DFT results

MgNb<sub>2</sub>O<sub>6</sub> in Amm2 by r²SCAN → frequency of the lowest Γ-point optical mode (negative values denote imaginary frequencies) 63.74 cm-1
Mg4IrPdIn2 in P-6m2 by GGA-PBEsol → frequency of the lowest Γ-point optical mode (negative values denote imaginary frequencies) 59.09 cm-1
Ba3Au2Zn2As4 in P-3m1, -1.5% uniaxial strain along [1-100] by r²SCAN → frequency of the lowest Γ-point optical mode (negative values denote imaginary frequencies) 34.39 cm-1
Mg<sub>2</sub>ZnO<sub>3</sub> in Cc, -1.2% biaxial strain in the (001) plane by GGA-PBEsol → frequency of the lowest Γ-point optical mode (negative values denote imaginary frequencies) 109.3 cm-1, relative permittivity ε<sub>r</sub> (electronic contribution, averaged over directions) 3.532, direction-averaged n(0) 1.879
SnSi<sub>5</sub> in I-4m2 by BEEF-vdW → frequency of the lowest Γ-point optical mode (negative values denote imaginary frequencies) 89.06 cm-1
C15 NbCo<sub>2</sub>, +1% uniaxial strain along [111] by GGA-PBEsol → frequency of the lowest Γ-point optical mode (negative values denote imaginary frequencies) -80.56 cm-1
Be2SSe in I-42d, at 8 GPa by GGA-PBEsol → frequency of the lowest Γ-point optical mode (negative values denote imaginary frequencies) 154.8 cm-1, relative permittivity ε<sub>r</sub> (electronic contribution, averaged over directions) 5.948, direction-averaged n(0) 2.439, Δn (n<sub>e</sub> − n<sub>o</sub>) 0.001
C49 HfSi<sub>2</sub> by HSE12 → frequency of the lowest Γ-point optical mode (negative values denote imaginary frequencies) 112.0 cm-1
LiHSe in Cc, -0.8% uniaxial strain along [001] by r²SCAN → frequency of the lowest Γ-point optical mode (negative values denote imaginary frequencies) 80.67 cm-1
CaIrSi<sub>3</sub> in I4mm by GGA-PBEsol → frequency of the lowest Γ-point optical mode (negative values denote imaginary frequencies) 140.1 cm-1
Nb5Ru in P4/mmm by PET-OMat-S (machine-learned potential) → frequency of the lowest Γ-point optical mode (negative values denote imaginary frequencies) 75.51 cm-1
AtCl<sub>3</sub> in Cmc2<sub>1</sub>, +1.8% shear strain between [100] and [001] by PET-MAD-S 1.6+D3(BJ) (machine-learned potential) (remark: doubtful: it relaxed to a cell whose proportions differ from the given one's by over 8%) → frequency of the lowest Γ-point optical mode (negative values denote imaginary frequencies) 35.01 cm-1
FePd<sub>2</sub>Cu in P4/mmm, +0.75% uniaxial strain along [001] by EAM (force field) → frequency of the lowest Γ-point optical mode (negative values denote imaginary frequencies) 99.37 cm-1
full-Heusler Co<sub>2</sub>MnGa, -0.8% uniaxial strain along [110] by r²SCAN → frequency of the lowest Γ-point optical mode (negative values denote imaginary frequencies) 229.4 cm-1
delta-WN in P-6m2, +1.8% shear strain between [1-100] and [11-20] by r²SCAN → frequency of the lowest Γ-point optical mode (negative values denote imaginary frequencies) 462.1 cm-1
Cd4HgZnSe6 in P3m1 by r²SCAN → frequency of the lowest Γ-point optical mode (negative values denote imaginary frequencies) 18.29 cm-1
MgBi<sub>2</sub>Te<sub>4</sub> in R-3m by r2SCAN+D3(BJ) → frequency of the lowest Γ-point optical mode (negative values denote imaginary frequencies) 28.45 cm-1
Rb<sub>2</sub>SnH<sub>6</sub> in Fm-3m by PET-OMat-S (machine-learned potential) → frequency of the lowest Γ-point optical mode (negative values denote imaginary frequencies) 65.47 cm-1
WFe2Ni in P4/mmm, at 7.5 GPa by EAM (force field) (remark: doubtful: it relaxed to a cell whose proportions differ from the given one's by over 8%) → frequency of the lowest Γ-point optical mode (negative values denote imaginary frequencies) 120.2 cm-1
Ca<sub>2</sub>Sc<sub>2</sub>O<sub>5</sub> in C2/m by r²SCAN → frequency of the lowest Γ-point optical mode (negative values denote imaginary frequencies) 156.8 cm-1, relative permittivity ε<sub>r</sub> (electronic contribution, averaged over directions) 3.910, direction-averaged n(0) 1.977
B<sub>4</sub>P<sub>3</sub>Sb in P3m1, +1% uniaxial strain along [1-100] by PET-OMat-S (machine-learned potential) → frequency of the lowest Γ-point optical mode (negative values denote imaginary frequencies) 100.2 cm-1
MgYAlSn2 in P3m1, on the lattice of MgYAlGe2 by HSE → frequency of the lowest Γ-point optical mode (negative values denote imaginary frequencies) 103.9 cm-1
KAlC<sub>2</sub>O<sub>6</sub> in R-3 by vdW-DF2 → frequency of the lowest Γ-point optical mode (negative values denote imaginary frequencies) 136.8 cm-1
SiO<sub>2</sub> in P6<sub>3</sub>22 by r2SCAN+D3(BJ)-ATM → frequency of the lowest Γ-point optical mode (negative values denote imaginary frequencies) -30.50 cm-1, relative permittivity ε<sub>r</sub> (electronic contribution, averaged over directions) 2.102, direction-averaged n(0) 1.450, Δn (n<sub>e</sub> − n<sub>o</sub>) 0.004; vs experiment: SiO2 (amorphous, vitreous silica): refractive index 1.45; SiO2 (phase not stated): size of the birefringence 0.009; SiO2 (α-quartz, P3121): electronic permittivity 2.4
ordered In<sub>1.5</sub>Al<sub>0.5</sub>S<sub>3</sub> in R3 by r²SCAN → frequency of the lowest Γ-point optical mode (negative values denote imaginary frequencies) 71.71 cm-1
Pb<sub>3</sub>ZnSeTe<sub>3</sub> in Pm by r²SCAN → frequency of the lowest Γ-point optical mode (negative values denote imaginary frequencies) 26.88 cm-1
two-layer pseudowollastonite (CaSiO<sub>3</sub>), -1% biaxial strain in the (001) plane by GGA-PBEsol → frequency of the lowest Γ-point optical mode (negative values denote imaginary frequencies) 73.01 cm-1, relative permittivity ε<sub>r</sub> (electronic contribution, averaged over directions) 2.925, direction-averaged n(0) 1.710; vs experiment: unstrained CaSiO3 (pseudowollastonite, C2/c): refractive index 1.611 (at 589 nm)
CoPtCu<sub>10</sub> in C2/m, at 3 GPa by MACE-MPA-0 (machine-learned potential) → frequency of the lowest Γ-point optical mode (negative values denote imaginary frequencies) 85.59 cm-1
orthorhombic SiS<sub>2</sub> in Ibam by r2SCAN+D3(BJ) → frequency of the lowest Γ-point optical mode (negative values denote imaginary frequencies) 81.12 cm-1
ordered Mg<sub>0.8</sub>Zn<sub>0.2</sub>Se in R3m by GGA-PBEsol → frequency of the lowest Γ-point optical mode (negative values denote imaginary frequencies) 30.85 cm-1, relative permittivity ε<sub>r</sub> (electronic contribution, averaged over directions) 5.250, direction-averaged n(0) 2.291, Δn (n<sub>e</sub> − n<sub>o</sub>) -0.040
ordered Hf<sub>0.5</sub>Zr<sub>0.5</sub>O<sub>2</sub> in C2/m by r²SCAN → frequency of the lowest Γ-point optical mode (negative values denote imaginary frequencies) 72.45 cm-1
In<sub>2</sub>Ga<sub>2</sub>PAs<sub>3</sub> in P3m1, at 2 GPa by GGA-PBEsol → frequency of the lowest Γ-point optical mode (negative values denote imaginary frequencies) 36.13 cm-1